{"formula": "SiH3(NMe2) adsorbed on hydroxylated monoclinic ZrO2(-111), with 4.5 bridging OH per nm²", "case": "molecular adsorption, coverage 0.75 nm⁻²", "xc": "RPA@PBEsol//r2SCAN+rVV10", "remark": "not checked against measurements; a bond of the surface opens", "adsorption energy (negative if bound) [eV]": -1.58}
{"formula": "Si(CH3)3(N(CH3)2) on the (110) surface of tungsten", "xc": "optB88-vdW//rev-vdW-DF2", "remark": "the same calculation in rev-vdW-DF2 missed its lab check", "adsorption energy E_ads (negative = bound) [eV]": -1.18, "energy of formation from CH4(g), NH3(g), SiH4(g) and H2(g) [eV]": 0.97}